Compound & Case & Method & Remark & Transition-state energy relative to the isolated neutral passivated site and gas-phase H$_2$O [eV] \\
\hline
unsaturated As bond with As, Ga and In back-bonds, one each, near the interface of Al$_2$O$_3$ on As-terminated In$_{0.5}$Ga$_{0.5}$As(001) & 1.4 Å into the In0.5Ga0.5As from interface 2, the lower As-terminated (001) face of In0.5Ga0.5As against Al2O3, total charge 0, reaction: As-H + H2O → As-OH + H2 & HISS & one path at one site in one model; an end point may not be fully relaxed; may include a change elsewhere in the stack; more than one step, with one saddle converged; not checked against measurements & 1.50 \\